When ZnGaAlSO3 (space group P1) is calculated with HISS, the volume is 14.1 Å³ per atom.
We ran r2SCAN on Ti5Rh (space group P4/mmm) and found that its volume is 16.3 Å³ per atom.
When ordered MgS0.2Se0.8 (space group I4/mmm) (under biaxial strain of +0.75% in the (001) plane) is calculated with PET-OMat-S (machine-learned potential), the volume is 20.5 Å³ per atom.
We ran r2SCAN+D3(BJ) on V2In (space group I4/mmm) and found that its volume is 15.6 Å³ per atom.
We ran r2SCAN+rVV10 on Ni4GaGe3 (space group Im-3m) and found that its volume is 12.3 Å³ per atom.
We ran r2SCAN on HfWPt4 (space group Pmmm) and found that its volume is 15.9 Å³ per atom.
We ran r2SCAN on Ba2SrCu3O6 (space group C2/m) (+2.4% biaxial strain in the (100) plane) and found that its volume is 14.9 Å³ per atom.
We ran r2SCAN+SOC on Ti2NbSi2 (space group P4/mbm) and found that its volume is 15.3 Å³ per atom.